First-principles data

| compound | symmetry | functional | result |
|---|---|---|---|
| Rb3Cu3P2 | R-3m | r²SCAN+rVV10 shifted to the HSE06 gap | ordinary index n_o at 589 nm (E ⊥ c) 3.15; refractive index along the c axis at 589 nm 2.70 |
| CaIr2Sn2 | P4/nmm | r2SCAN | ΔE_f -0.50 eV atom⁻¹ |
| FrCrP2S7 | C2 | r²SCAN+rVV10 | electron band mass 5.80 m0 |
| In5Ga2Bi2 | Cmce | r²SCAN+rVV10 | ΔE_f 0.05 eV atom⁻¹ |